{"formula": "anatase titania", "case": "(001) biaxial strain, ε = -1%", "xc": "GFN1-xTB (tight binding)", "calculated band gap [eV]": 1.73, "measured": "unstrained TiO2 (anatase, I41/amd): band gap = 3.2 eV"}
{"formula": "TaHf2Cr4Mo", "sg": "Pmmm", "case": "on the lattice of TaNb2Cr4Mo", "xc": "DFT (r2SCAN)", "calculated band gap [eV]": 0.00}